Simulation summary

SCAN+rVV10 run on Na3Hg2In3Te8 in P-4 (remark: doubtful: it includes the strain energy of another functional's geometry) finished: formation enthalpy = -0.49 eV atom⁻¹
HSE06+D3(BJ) run on Al2B (aluminum boride) in #194 finished: mean atomic volume = 14.8 Å^3/atom
r²SCAN run on La2Pd2SnAs (lanthanum palladium tin arsenide) in #187 finished: c-axis resistivity–mean free path product = 36.50 10⁻¹⁶ Ω m²
r2SCAN+D3(BJ)-ATM run on Br2HK in #15 (remark: without LO-TO splitting) finished: top zone-centre optical mode = 985 cm^-1
r2SCAN+rVV10 run on NbMnIrNi in Pmmm finished: DOS within ~0.2 eV of E_F = 0.578 states/eV per atom, ⟨v_F⟩ = 3.943 10⁵ m/s, electron spin polarization in an energy window around E_F = -70.59 %, highest spin moment of any atom = 3.233 Bohr magnetons
HSE run on AgCl6CsFrIn in #216 finished: computed minimum direct energy gap = 2.442 eV
PET-MAD-S 1.6 (machine-learned potential) run on HgBe2SSe2 in P3m1 finished: C44 = 34.03 GPa, ν (Hill average) = 0.270, polycrystalline longitudinal elastic wave velocity v_l = 4.370 km/s, v_t (polycrystal) = 2.454 km/s, elastic Debye temperature θ_D = 300.5 K
LMBJ run on CaCu2O4 (calcium copper oxide) in #88, in the unit cell of SrCu2O4 finished: computed band gap = 1.66 eV
LAK run on ordered Zr1.5Ti0.5Pd in #38 finished: DOS within ~0.4 eV of E_F = 0.677 states/eV per atom
r2SCAN+SOC run on Sc-Au-In compound Sc2AuIn in #123 (remark: doubtful) finished: ⟨v_F⟩ = 3.822 10⁵ m/s
MACE-MPA-0 (machine-learned potential) run on TaV2N3 (tantalum vanadium nitride) in #123 (remark: without LO-TO splitting) finished: top zone-centre optical mode = 512 cm^-1
PET-OMAD-S (machine-learned potential) run on wurtzite ZnO in P63mc, -3% biaxial strain in the (10-10) plane, other dimensions held finished: minimum optical phonon frequency ω_min at the Γ point (imaginary modes negative) = 69.51 cm^-1